According to HSE, a neutral Si interstitial in Ti3SiO8 in Pm (24-atom cell) has a calculated widest band gap in the vicinity of the Fermi level of 2.011 eV and a calculated gap between the highest occupied and lowest unoccupied levels of 1.359 eV.
At the GGA-PBEsol level, substitutional Ta on the Ag site (TaAg) in chalcopyrite silver indium sulfide (1 in every 10 substituted) (remark: doubtful: the moment doesn't fit the electron count, so bands are partly filled on this k-mesh) shows a calculated widest band gap in the vicinity of the Fermi level of 0.280 eV and a calculated gap between the highest occupied and lowest unoccupied levels of 0.000 eV. Measurements on undoped AgInS2 (chalcopyrite, I-42d) find a band gap of 1.9 eV (direct, at unspecified low temperature, electroreflectance).
According to HSE, a neutral missing Te atom (VTe) (site 4 of 5) in Mg2Zn4SeTe5 in P3m1, trigonal (cell size N_atoms = 36) has a calculated widest band gap in the vicinity of the Fermi level of 1.836 eV and a calculated gap between the highest occupied and lowest unoccupied levels of 1.836 eV.
At the HISS level, a neutral He interstitial in VBr2 in P-3m1 (27-atom cell) (remark: not the ground state) shows a calculated widest band gap in the vicinity of the Fermi level of 4.905 eV, a calculated gap between the highest occupied and lowest unoccupied levels of 4.905 eV, a total spin moment per cell of 27 Bohr magnetons and a highest spin magnetic moment among all atomic sites of 2.751 Bohr magnetons.
At the vdW-DF-cx level, a neutral O vacancy (site 7 of 8) in CsH5P2O8 in P-1 (32-atom cell) shows a calculated widest band gap in the vicinity of the Fermi level of 5.920 eV and a calculated gap between the highest occupied and lowest unoccupied levels of 5.920 eV.
According to HSE, substitutional Pb on the Ga site (PbGa) (site 3 of 4) in Ga4Al4NP7 in P1, triclinic (1 in every 8 substituted) (remark: doubtful) has a calculated widest band gap in the vicinity of the Fermi level of 0.696 eV, a total spin moment per cell of 0.500 Bohr magnetons and a highest spin magnetic moment among all atomic sites of 0.135 Bohr magnetons.
At the r²SCAN level, LiFeO3 in P1, triclinic (remark: not the ground state; doubtful) shows a calculated widest band gap in the vicinity of the Fermi level of 0.992 eV and a calculated gap between the highest occupied and lowest unoccupied levels of 0.992 eV.
At the HISS level, substitutional Zn on the Bi site (ZnBi) in copper bismuth oxide in P4/ncc, tetragonal (1 in every 8 substituted) (remark: not the ground state; doubtful) shows a calculated widest band gap in the vicinity of the Fermi level of 2.097 eV. Experimentally, undoped Bi2CuO4 (P4/ncc) has an optical gap of 1.76 eV (UV-vis absorption edge).
At the PBEsol0 level, LiScNiSi in F-43m, cubic shows a calculated widest band gap in the vicinity of the Fermi level of 1.492 eV and a calculated gap between the highest occupied and lowest unoccupied levels of 1.492 eV.
At the HSE03 level, a neutral S-on-Sn antisite defect (SSn) (site 3 of 3) in TiSn3S8 in P3m1, trigonal (cell size N_atoms = 48) (remark: doubtful: the cells may differ in a second way, such as a distortion that only some of them made, so their differences needn't come from the stated change) shows a calculated widest band gap in the vicinity of the Fermi level of 1.255 eV and a calculated gap between the highest occupied and lowest unoccupied levels of 1.255 eV.
According to DD-r²SCANH, substitutional P on the Se site (PSe) (site 3 of 4) in In8Te3Se4S in P3m1, trigonal (1 in every 12 substituted) (remark: doubtful) has a calculated widest band gap in the vicinity of the Fermi level of 0.648 eV and a total spin moment per cell of 1 Bohr magnetons.
At the LC-ωPBE level, BaPbZr2O6 in Cm, monoclinic shows a calculated widest band gap in the vicinity of the Fermi level of 9.949 eV and a calculated gap between the highest occupied and lowest unoccupied levels of 9.949 eV.
At the r²SCAN level, substitutional Se on the W site (SeW) in wolframite-type magnesium tungstate (1 in every 8 substituted) shows a calculated widest band gap in the vicinity of the Fermi level of 3.013 eV and a calculated gap between the highest occupied and lowest unoccupied levels of 3.013 eV. Experimentally, undoped MgWO4 (wolframite, P2/c) has a band gap of 4.06 eV (direct, optical absorption).
According to r²SCAN+D3(BJ), Hf4TiS10 in P-3m1, trigonal has a calculated widest band gap in the vicinity of the Fermi level of 0.689 eV and a calculated gap between the highest occupied and lowest unoccupied levels of 0.689 eV.
At the r²SCAN50 level, a neutral As-on-Al antisite defect (AsAl) (next to 1 As and 3 P) in Ga4Al3P3As4 in Cm, monoclinic (cell size N_atoms = 28) shows a calculated widest band gap in the vicinity of the Fermi level of 2.029 eV and a calculated gap between the highest occupied and lowest unoccupied levels of 2.029 eV.
According to HSE, substitutional Fe on the Zn site (FeZn) (site 3 of 6) in Zn8SSe7 in P1, triclinic (1 in every 24 substituted) has a calculated widest band gap in the vicinity of the Fermi level of 2.410 eV, a calculated gap between the highest occupied and lowest unoccupied levels of 2.410 eV, a total spin moment per cell of 4 Bohr magnetons and a highest spin magnetic moment among all atomic sites of 3.588 Bohr magnetons.
According to HSE, Ni substituting for Li (site 1 of 2) in Li2PbF6 in R3 (1 in 8) (remark: doubtful: the moment doesn't fit the electron count, so bands are partly filled on this k-mesh) has a calculated widest band gap in the vicinity of the Fermi level of 2.934 eV, a calculated gap between the highest occupied and lowest unoccupied levels of 0.000 eV, a total spin moment per cell of 2 Bohr magnetons and a highest spin magnetic moment among all atomic sites of 1.793 Bohr magnetons.
At the HSE level, vysotskite (palladium sulfide) shows a calculated widest band gap in the vicinity of the Fermi level of 0.856 eV and a calculated gap between the highest occupied and lowest unoccupied levels of 0.856 eV. Experimentally, it has a band gap of 1.6 eV.
At the r²SCAN50 level, MgCd2Zn3Te6 in Pmm2, orthorhombic shows a calculated widest band gap in the vicinity of the Fermi level of 4.421 eV and a calculated gap between the highest occupied and lowest unoccupied levels of 4.421 eV.
According to HSE06+SOC, substitutional As on the Mo site (AsMo) in 3R-molybdenum disulfide in R3m, rhombohedral (1 in every 16 substituted) (remark: doubtful) has a calculated widest band gap in the vicinity of the Fermi level of 0.452 eV and a calculated gap between the highest occupied and lowest unoccupied levels of 0.452 eV.
According to BLYP, substitutional Ca on the La site (CaLa) (8-fold site) in lanthanum oxyorthosilicate in P2_1/c, monoclinic (1 in every 8 substituted) has a calculated widest band gap in the vicinity of the Fermi level of 4.386 eV and a calculated gap between the highest occupied and lowest unoccupied levels of 0.233 eV. As measured, La2SiO5 (P21/c) has an optical gap of 4.94 eV (undoped, indirect Tauc plot, diffuse reflectance).
According to r²SCAN+D3(BJ)-ATM, Na substituting for Cd in CdAl2SnO6 in R3 (1 in 7) has a calculated widest band gap in the vicinity of the Fermi level of 3.015 eV and a calculated gap between the highest occupied and lowest unoccupied levels of 0.000 eV.
According to GGA-PBEsol, Ge9Si7 in R3m, rhombohedral has a calculated widest band gap in the vicinity of the Fermi level of 0.279 eV and a calculated gap between the highest occupied and lowest unoccupied levels of 0.279 eV.
According to HISS, substitutional H on the O site (HO) (4-fold site) in hafnium oxide in Pca2_1, orthorhombic (12.5% H-doped) has a calculated widest band gap in the vicinity of the Fermi level of 3.926 eV, a calculated gap between the highest occupied and lowest unoccupied levels of 1.205 eV, a total spin moment per cell of 1 Bohr magnetons and a highest spin magnetic moment among all atomic sites of 0.087 Bohr magnetons. Experimentally, undoped HfO2 (monoclinic, P21/c) has a band gap of 5.7 eV.
At the revM06 level, Ba2IrZnO6 in Fm-3m, cubic (remark: not the ground state) shows a calculated widest band gap in the vicinity of the Fermi level of 3.401 eV, a calculated gap between the highest occupied and lowest unoccupied levels of 3.401 eV and a highest spin magnetic moment among all atomic sites of 1.735 Bohr magnetons.
At the mTASK level, a neutral As-on-Al antisite defect (AsAl) (site 4 of 7) in InAl7P6As2 in Cm, monoclinic (cell size N_atoms = 32) shows a calculated widest band gap in the vicinity of the Fermi level of 0.526 eV and a calculated gap between the highest occupied and lowest unoccupied levels of 0.440 eV.
At the GGA-PBEsol level, LiInSi2O6 clinopyroxene shows a calculated widest band gap in the vicinity of the Fermi level of 3.769 eV and a calculated gap between the highest occupied and lowest unoccupied levels of 3.769 eV.
According to HSE, a neutral missing Li atom (VLi) in CsLi2Sb in Pmmn, orthorhombic (cell size N_atoms = 32) has a calculated widest band gap in the vicinity of the Fermi level of 1.325 eV and a calculated gap between the highest occupied and lowest unoccupied levels of 0.000 eV.
At the HISS level, Ni substituting for Zn in ilmenite-type ZnGeO3 in R-3 (1 in 8) shows a calculated widest band gap in the vicinity of the Fermi level of 5.739 eV, a calculated gap between the highest occupied and lowest unoccupied levels of 5.739 eV, a total spin moment per cell of 2 Bohr magnetons and a highest spin magnetic moment among all atomic sites of 1.776 Bohr magnetons.
According to GW (G0W0@r²SCAN), N substituting for O in SrHOBr in C2/m (1 in 8) (remark: doubtful) has a calculated widest band gap in the vicinity of the Fermi level of 3.792 eV.
At the DD-RSH-CAM level, substitutional Ag on the Pb site (AgPb) (3-fold site) in minium (red lead) (1 in every 12 substituted) shows a calculated widest band gap in the vicinity of the Fermi level of 2.371 eV, a calculated gap between the highest occupied and lowest unoccupied levels of 2.371 eV, a total spin moment per cell of 1 Bohr magnetons and a highest spin magnetic moment among all atomic sites of 0.526 Bohr magnetons. As measured, undoped Pb3O4 (red lead, P42/mbc) has a band gap of 2.25 eV.
According to RS-DDH, substitutional Ni on the Bi site (Ni_Bi) in tetragonal zircon bismuth vanadate (1 in every 8 substituted) (remark: doubtful) has a calculated widest band gap in the vicinity of the Fermi level of 1.524 eV.